## O<sub>8</sub>Ti<sub>3</sub>V (space group P6<sub>3</sub>mc)
PBE results
remark: doubtful: it includes the strain energy of another functional's geometry
energy relative to the Cmmm (form 1) structure: 74.68 meV/atom

## MgO<sub>2</sub>Zn (space group P3m1)
r2SCAN results
remark: doubtful: it includes the strain energy of another functional's geometry
energy relative to the Cmmm (form 1) structure: -30.01 meV/atom

## 2H-CuGaO2 (space group P63/mmc)
r2SCAN+rVV10 results
remark: doubtful: it includes the strain energy of another functional's geometry
energy relative to the Cmmm (form 1) structure: -273.3 meV/atom